formula, symmetry, case, method, remark, result
In3Sc5Mg4S16, P1, -, r2SCAN+rVV10, -, formation energy -1.68 eV/atom
SnAg4Pd2(1 7 1) surface, Cmmm, -, r2SCAN+rVV10, -, surface energy 1.22 J/m2
In4AsP3, I-42m, -, HSE06+D3, -, volume 25.4 Å³/atom
Ni3H2N8O24, P2_1/c, -, r2SCAN+U+rVV10, -, calculated band gap 3.50 eV
Nd3Ru4Ge13, Pm-3n, compare: mixture, PBEsol against the same mixture relaxed again, -, energy in PBEsol above the mixture of its competing phases 33 meV per atom
ZnCdMg2Se4, I-42m, -, r2SCAN+rVV10, -, calculated band gap 2.23 eV
Gd8Lu4Al17Si3O45N3, P1, -, "an estimate of Ce³⁺'s light (r2SCAN+U ΔSCF and a learned potential's force constants, scaled to measurement)", -, estimated energy of Ce³⁺'s 5d-4f emission 1.71 eV
Zn4MgTe5, I-4, -, r2SCAN+rVV10, -, calculated least direct gap 2.06 eV
CoBiS(1 1 0) surface, P2_13, spin polarization neglected, r2SCAN+rVV10, may be polar, surface energy 1.11 J/m2
TiS2, C2/m, face: (1 0 3), r2SCAN+rVV10, -, mean surface energy of the equilibrium shape 0.28 J/m²; share of the equilibrium shape on its main form of face 53 %; flatness of the equilibrium shape 2.76; elongation of the equilibrium shape 1.51; formation energy of a 5 nm particle -1.416 eV per atom; share of the equilibrium shape on {103} 53 %
Zn7Ga14Ge10N32, Pm, -, HSE06 hybrid DFT, -, calculated band gap 2.85 eV
CoNdSi, I4_1md, -, r2SCAN+rVV10, -, shear modulus 45 GPa; Young's modulus 113 GPa
AlMn2Si, I4/mmm, -, r2SCAN meta-GGA, -, volume 12.9 Å³/atom
Ta4Ti2CaN10, Cm, -, r2SCAN meta-GGA, -, calculated band gap 1.36 eV
CdZnGe2O6, C2/c, -, HSE06 hybrid DFT, -, calculated band gap 3.51 eV
InNi4Y, P6_3mc, -, r2SCAN meta-GGA, -, volume 14.3 Å³/atom
SmMgSn, I4/mmm, -, r2SCAN meta-GGA, -, formation energy -0.70 eV/atom
Be(HCO3)2 (beryllium hydrogen carbonate), P4_122, -, r2SCAN+rVV10, -, formation energy -1.60 eV/atom
GaAl2Se2S2, P-3m1, -, r2SCAN+rVV10, -, magnetic moment 0.00 μB/atom
PtGaGe, F-43m, -, r2SCAN meta-GGA, -, volume 17.7 Å³/atom
Sc2PS, R-3m, -, r2SCAN+rVV10, -, density 3.50 g/cm³; energy above competing phases -3 meV/atom; cohesive energy 5.76 eV/atom; states at Fermi level 0.36 per eV per atom
RhCuGa2, P4222, (001) surface, "RPA, on RPBE's structures", -, adsorption energy of H in the RPA 0.01 eV
CaRb2SbO3F3, R3m, -, r2SCAN meta-GGA, -, magnetic moment 0.00 μB/atom
Y6Al2N, Fm-3m, -, r2SCAN+rVV10, -, elongation of the equilibrium shape 1; flatness of the equilibrium shape 1; share of the equilibrium shape on its main form of face 41 %; mean surface energy of the equilibrium shape 1.25 J/m²; formation energy of a 5 nm particle -0.404 eV per atom; sphericity of the equilibrium shape 0.95